ruthenium monoaluminide(311) surface in Pm-3m, cubic, asymmetric 16.2 Å slab cleaved across an interlayer gap of 0.45 Å to expose ruthenium and aluminum faces, positions optimized in the 1×1 cell, aluminum face, Al lying 0.82 Å deeper than the outermost atom by r2SCAN meta-GGA (remark: r2SCAN probably overstates the clean faces' magnetism) => outward displacement from the bulk site -0.10 Å, lateral displacement from the bulk site 0.10 Å, Bader charge 1.69 e, shortest Al-Ru distance 2.492 Å, atomic magnetic moment 0.01 μB
gas-phase reaction MoCl4 + CH3CH2OH → Mo(CH3CH2O)Cl3 + HCl by PW6B95-D3(BJ)//ωB97X-D3(BJ) (remark: the same calculation in ωB97M-V missed its lab check on activation energies; the saddle lies below the separated products) => activation enthalpy at 298 K (from separated reactants, triplet path) -3.1 kJ/mol
two-step (AB) thermal ALD of Rh on single-crystal Rh(100), A = Rh(CH2CHCH2)3, B = H2, doses: 10 Pa for 2 s then 100 Pa for 10 s, with 5 s purges by a mean-field microkinetic model on RPBE//rev-vdW-DF2 (worse than guessing on published processes) (remark: this model missed its lab check; the precursor already loosens a ligand as it lands; the model has no sink for the precursor's carbon, so any that stays limits growth; saturation is unsure, as dense layers rebuild the surface; no growth of Rh, with solid C favoured; that may be false, as this functional puts deposition too far uphill) => net Rh growth per cycle (100 °C) 0.0081 atoms/nm², net Rh growth per cycle (200 °C) 0.023 atoms/nm², net Rh growth per cycle (300 °C) 0.020 atoms/nm², net Rh growth per cycle (400 °C) 0.013 atoms/nm²
Si–Si bond cleavage in the silicon cluster model SiH3-SiH3 by OH⁻ in aqueous solution, with 6 extra explicit water molecules and 1 M etchant, via an associative route by r2SCAN-D4/SMD//B3LYP-D4 (remark: this method missed its lab check) => Gibbs energy of the reactant complex relative to the separated reactants (25 °C) 27.0 kJ/mol, Gibbs energy of the first transition state relative to the separated reactants (Si-O forms and H transfer, 25 °C) 50.8 kJ/mol, Gibbs energy of the first intermediate relative to the separated reactants (adduct, 25 °C) 43.4 kJ/mol, Gibbs energy of the second transition state relative to the separated reactants (Si-Si breaks, 25 °C) 53.1 kJ/mol, Gibbs energy of the second intermediate relative to the separated reactants (with the bond broken and a new group on the center, 25 °C) 32.0 kJ/mol, Gibbs energy of the third transition state relative to the separated reactants (H transfer, 25 °C) 23.9 kJ/mol